Simulation summary

densified amorphous SiO2, one CH4 molecule, at one cell's bottleneck, in a ring of 9 Si and 9 O atoms, centred 2.17 Å from the nearest atom of the undisturbed glass, closest contact H to O 2.05 Å, at the transition state by r²SCAN+rVV10 (remark: the glass is a bond-switching model) => net AIM charge on the molecule 0.02 e, longest intramolecular bond length 1.084 Å, Δr_max of the host atoms 0.46 Å, strain energy of the glass network 0.95 eV